compound & symmetry & method & result \\
\hline
YLa3O6 & #12 & the RPA on the volume (on r²SCAN's orbitals) & equilibrium volume V0 within the random phase approximation (RPA) 15.86 Å^3/atom \\
RuTi2Si & #63 & r2SCAN meta-GGA & computed E_gap 0.00 eV \\